DFT results

Calculations on CoCaS2O8 (C2/m, no. 12) with MACE-MPA-0 (machine-learned potential) (remark: without LO-TO splitting) yield a highest phonon wavenumber at q = 0 (without LO–TO splitting) of 1139 cm^-1.
Calculations on MgCo (Pm-3m, no. 221) with MACE-MPA-0 (machine-learned potential) (remark: without LO-TO splitting) yield a highest phonon wavenumber at q = 0 (without LO–TO splitting) of 250 cm^-1.
With DFT (r2SCAN), we obtain for Fr2MoOI5 (I4mm) (-4.5% uniaxial strain along [110]) (remark: not the ground state; without LO-TO splitting) a highest phonon wavenumber at q = 0 (without LO–TO splitting) of 982 cm^-1.
With DFT-PBEsol, we obtain for In3N2As (P3m1, no. 156) (remark: without LO-TO splitting) a highest phonon wavenumber at q = 0 (without LO–TO splitting) of 523 cm^-1.
With r2SCAN+D3(BJ), we obtain for Al2Mg2S2Se3 (P-3m1, no. 164) (remark: without LO-TO splitting) a highest phonon wavenumber at q = 0 (without LO–TO splitting) of 582 cm^-1.
With DFT-PBEsol, we obtain for La4N2S3 (C2/c) (-3% uniaxial strain along [010]) (remark: without LO-TO splitting) a highest phonon wavenumber at q = 0 (without LO–TO splitting) of 539 cm^-1.
Calculations on GaAl2Ag3Sc3Li3 (Imm2, no. 44) with PET-MAD-S 1.6 (machine-learned potential) (remark: without LO-TO splitting) yield a highest phonon wavenumber at q = 0 (without LO–TO splitting) of 388 cm^-1.
Calculations on InLa7 (Fm-3m, no. 225) with hybrid DFT (HSE06) (remark: without LO-TO splitting) yield a highest phonon wavenumber at q = 0 (without LO–TO splitting) of 91 cm^-1.